DFT results

Si(100)-(2×1), with one H on each dimer atom, etch step (*Si)SiF3 + HCl(g) → *SiH + SiClF3(g) (HCl breaking the last Si-Si back bond; once the site has reacted with 2 HF), 1.18 nm² cell by ωB97M-V//r²SCAN+rVV10 with a CCSD(T) cluster correction (remark: r2SCAN+rVV10 missed its lab check on barriers; a lower path may exist; other bonds change too) => activation barrier (from the adsorbed state) 2.16 eV, transition-state energy (relative to the separated reactants) 1.97 eV, reverse barrier (from the adsorbed products) 2.34 eV
OH-terminated α-Al<sub>2</sub>O<sub>3</sub>(0001) with a bridging-OH coverage of 15.3 per nm², reaction O-H* + SiH2Cl2 → O-SiH2Cl* + HCl (first ligand exchange), A = 1.37 nm² per surface cell by HSE06-D3(BJ)//r²SCAN+rVV10 (remark: r2SCAN+rVV10 missed its lab check on barriers) => activation barrier (from the adsorbed state) 0.34 eV, transition-state energy (relative to the separated reactants) -0.39 eV, reverse barrier (from the adsorbed state) 0.29 eV, overall barrier (largest rise from any state to a later one, desorption included) 0.67 eV
otherwise hydrogen-covered silicon (001)-(2×1) surface with SB steps in the rebonded configuration, reaction GeH4(g) → GeH3* + H* (dissociative adsorption; GeH3 goes to the Ge atom and H to the Si atom) at two neighbouring rebonded atoms at a step's foot (bare Si and bare Ge), A = 4.73 nm² per surface cell by r²SCAN+rVV10 (remark: this method missed its lab check on barriers) => activation barrier (from the adsorbed state) 0.10 eV, transition-state energy (relative to the separated reactants) -0.26 eV, reverse barrier 2.14 eV
methyl-terminated amorphous SiO<sub>2</sub> with residual OH (2.8 Si-CH<sub>3</sub> and 1.4 OH per nm²), a model of SiOCH, reaction O-H* + SiHCl3 → O-SiCl3* + H2, A = 1.45 nm² per cell by ωB97M-V//r²SCAN+rVV10 (remark: r2SCAN+rVV10 missed its lab check on barriers; one patch of a glass that a learned potential made; the slab may have a lower form) => activation barrier (from the adsorbed state) 1.77 eV, transition-state energy (relative to the separated reactants) 1.23 eV